Calculated properties

Crystal; Space group; Functional; Shear modulus (VRH average) [GPa]; Aggregate Young's modulus Y (VRH) [GPa]; Single-crystal elastic constant C11 [GPa]; Single-crystal elastic constant C12 [GPa]; Single-crystal elastic constant C13 [GPa]; Single-crystal elastic constant C33 [GPa]
Pb3F4Br2; P-3m1, trigonal; SevenNet-l3i5 (machine-learned potential); 4.44; 11.65; 39.00; 12.97; 3.90; 6.97